Computed values

| Formula | Symmetry | Method | Excess of the least direct gap over the band gap by DD-r2SCANH [eV] |
|---|---|---|---|
| double perovskite Sr2LuSbO6 | P21/c | DD-r²SCANH with spin-orbit coupling | 0.17 |
| monoclinic Na3Nb3O6(BO3)2 | Cc | DD-r²SCANH with spin-orbit coupling | 0.02 |
| chalcopyrite CuBS2 | - | DD-r²SCANH with spin-orbit coupling | 0.00 |
| monoclinic Pb3(CO3)2F2 | C2 | DD-r²SCANH with spin-orbit coupling | 0.13 |
| double perovskite Sr2CdTeO6 | - | DD-r²SCANH with spin-orbit coupling | 0.03 |
| cubic ordered Ba0.25Sr0.75S | Pm-3m | DD-r²SCANH with spin-orbit coupling | 0.00 |
| tetragonal AgCuB2S4 | I-4 | DD-r²SCANH with spin-orbit coupling | 0.11 |
| orthorhombic SrCuAlS3 (strontium copper aluminum sulfide) | Cmcm | DD-r²SCANH with spin-orbit coupling | 0.00 |
| cubic perovskite caesium cadmium fluoride | Pm-3m | DD-r²SCANH with spin-orbit coupling | 1.31 |
| monoclinic K2Be(SO4)2 | C2 | DD-r²SCANH | 0.16 |
| elpasolite K2NaInF6 | - | DD-r²SCANH with spin-orbit coupling | 0.00 |
| monoclinic Li2AuCl3 (lithium gold chloride) | P2/c | DD-r²SCANH with spin-orbit coupling | 0.24 |
| monoclinic CsLiCd3O4 (cesium lithium cadmium oxide) | C2/m | DD-r²SCANH with spin-orbit coupling | 0.00 |
| Na2ThF6 | P321 | DD-r²SCANH with spin-orbit coupling | 0.13 |
| cubic MgHfF6 (magnesium hafnium fluoride) | Fm-3m | DD-r²SCANH with spin-orbit coupling | 0.00 |
| Be3P4O13 | P1 | DD-r²SCANH | 0.00 |
| orthorhombic LS2 | Ccc2 | DD-r²SCANH | 0.12 |
| orthorhombic digallium tetrabromide | Pnna | DD-r²SCANH with spin-orbit coupling | 0.02 |
| cubic Ra2BaUO6 (radium barium uranium oxide) | Fm-3m | DD-r²SCANH with spin-orbit coupling | 0.03 |
| orthorhombic LiSi2N3 | Cmc21 | DD-r²SCANH | 0.51 |
| α-LiGaSiO4 | - | DD-r²SCANH with spin-orbit coupling | 0.01 |
| Tl2PtCl6 | Fm-3m | DD-r²SCANH with spin-orbit coupling | 0.07 |
| Ba2LaPaO6 | Fm-3m | DD-r²SCANH with spin-orbit coupling | 0.00 |
| monoclinic TlCuPSe3 | P21/c | DD-r²SCANH with spin-orbit coupling | 0.00 |
| tetragonal Sr2GeP4 | P-4c2 | DD-r²SCANH with spin-orbit coupling | 0.31 |
| monoclinic MgAlSiN3 | Cc | DD-r²SCANH | 0.30 |